Simulation summary

With r²SCAN+rVV10, we obtain for SrMnSi in P4/nmm a formation energy of -0.5 eV atom⁻¹.

Calculations on BaCu2(AsO4)2 in P21/c with r2SCAN meta-GGA yield a formation energy of -1.6 eV atom⁻¹.

Calculations on Ba2Re6S11 in R-3c with r2SCAN meta-GGA yield a formation energy of -1.1 eV atom⁻¹.

Calculations on CaAu2Ge2 in I4/mmm with r2SCAN meta-GGA yield a formation energy of -0.4 eV atom⁻¹.